{"compound": "Rh3NiGa2", "space_group": "P4/mmm", "system": "(110) surface, 8.4 Å film", "method": "r2SCAN+rVV10", "net magnetic moment [μB per atom]": 0.3}
{"compound": "Sc2PdCu2", "space_group": "I4/mmm", "system": "(1 0 1) facet, 9.6-Å-thick slab", "method": "PBEsol", "work function [eV]": 3.4}